Calculated properties

SnZn5Sr2 [Cmcm] was studied in r2SCAN meta-GGA, where its Re ε_r at 633 nm wavelength equals -1.4 and its ε″(633 nm) equals 20.

TiHf2Mg [P4/mmm] was studied in r2SCAN meta-GGA, where its Fermi-level DOS projected onto Hf 5d orbitals (per eV per Hf atom) equals 1.11 and its Fermi-level DOS projected onto Ti 3d orbitals (per eV per Ti atom) equals 0.69.

Within r²SCAN+U, SnNiLa2O6 [P2_1/c] is found to have a La 5d orbital occupancy per atom of 1.1, a VBM-referenced center of mass of the occupied La 5d partial DOS of -2.78 eV, a La 4f orbital occupancy per atom of 0.2, a VBM-referenced center of mass of the occupied La 4f partial DOS of -1.92 eV, a Ni 3d orbital occupancy per atom of 8.2 and a VBM-referenced center of mass of the occupied Ni 3d partial DOS of -2.57 eV.

Within r2SCAN meta-GGA, Ni5Pr [P6/mmm] is found to have a non-4f contribution to the total magnetic moment of 1.85 μB per formula unit, a magnetic polarization J with 4f moments omitted of 0.26 T and a percent spin polarization at the Fermi level excluding 4f moments of -52.

Na2HgGaF8 [Cmmm] was studied in r2SCAN meta-GGA, where its cell volume per atom equals 13.6 Å³ per atom.

CoNiAl2 [P4/mmm] was studied in r2SCAN meta-GGA, where its mean imaginary dielectric constant ε₂ due to interband transitions at wavelengths of 800 to 2500 nm equals 8.7.

Within r2SCAN meta-GGA, Mg2TiSn [P4/mmm] is found to have a magnitude of e²qQ/h at the Ti site of 17.4 MHz, a frequency of the uppermost Ti NQR line of 3.73 MHz, an EFG tensor eigenvalue V_zz for Sn of 7.35 ×10²¹ V/m² and a Sn quadrupolar asymmetry parameter η_Q of 0.18.

Sc2BaSb2 [I4/mmm] was studied in r²SCAN+rVV10, where its EFG tensor eigenvalue V_zz for Ba equals -3.46 ×10²¹ V/m², its Ba quadrupolar asymmetry parameter η_Q equals 0.00, its magnitude of e²qQ/h at the Ba site equals 19.8 MHz, its frequency of the uppermost Ba NQR line equals 9.88 MHz, its EFG tensor eigenvalue V_zz for Sc equals 2.19 ×10²¹ V/m² and its Sc quadrupolar asymmetry parameter η_Q equals 0.00.